Calculated properties

formula	symmetry	system	functional	minimum S-Ir distance [Å]	S off-site displacement [Å]
Ir	Fm-3m, no. 225	off-center O_Ir paired with off-center S_Ir, 108 sites, O–S distance 2.82 Å, site-to-site distance 2.72 Å, zero shared host neighbours, O 3-fold and S 4-fold coordinated by Ir	DFT (r2SCAN)	2.37	0.95